{"compound": "the gas-phase reaction [NbI5]2 → 2 NbI5", "method": "r2SCAN-D4//PBE0-D3(BJ)", "remark": "not checked against measurements", "dissociation enthalpy (T = 298 K) [kJ mol⁻¹]": 39.6}